Task: estimate the r²SCAN result for Fe₂VSi (space group Fm3̄m).
Answer: ΔH_f -0.36 eV/atom

Q: What does PBEsol give for ZrO2: monoclinic ZrO2 with 1 C added and 3 O removed, in charge state −1, structure f14154?
A: The relative energy (starting structure = 0) is -0.70 eV.

Task: estimate the PBEsol result for Si: the Si(001) surface with 1 B, 1 Ge and 1 Si added, structure f0e7f4.
Answer: relative energy (starting structure = 0) -1.64 eV

Task: estimate the HSE06 result for LiTl₃Cl₆ (space group R3̄).
Answer: theoretical minimum vertical gap between the valence and conduction bands 3.11 eV

Task: estimate the r2SCAN+rVV10 result for CaGaN (space group P4/nmm).
Answer: magnetic moment per atom 0.00 Bohr magnetons per atom

Task: estimate the r2SCAN+rVV10 result for ZrGeTe₃ (space group R3m).
Answer: magnetic moment per atom 0.00 Bohr magnetons per atom

Task: estimate the r²SCAN result for Lu₂NiIr(111) (space group Fm3̄m) (treated as non-magnetic).
Answer: vacuum work function 3.26 eV

Q: What does LDA give for TiNb₅B₆S₆ (space group P31m) (compare: mixture)?
A: The volume V calculated within the local density approximation (LDA) is 13.18 Å3/atom and the LDA formation energy is -1.067 eV/atom.

Q: What does r2SCAN+rVV10 give for Tl₂InGaF₆ (space group Fm3̄m)?
A: The magnetic moment per atom is 0.00 Bohr magnetons per atom.

Q: What does LDA give for GaHf₁₁N₁₂ (space group P6̄m2) (compare: mixture)?
A: The volume V calculated within the local density approximation (LDA) is 11.51 Å3/atom and the LDA formation energy is -1.952 eV/atom.

Task: estimate the r2SCAN+rVV10 result for Ba₃P₂H₂ (space group P3m1).
Answer: crystal density 4.09 g/cm^3 and atomization energy per atom 3.56 eV/atom

Task: estimate the r2SCAN+rVV10 result for MgAu₂I₄ (space group I4₁/a).
Answer: crystal density 6.01 g/cm^3, E_hull (compound itself excluded from the hull) 58 meV atom⁻¹ and atomization energy per atom 2.66 eV/atom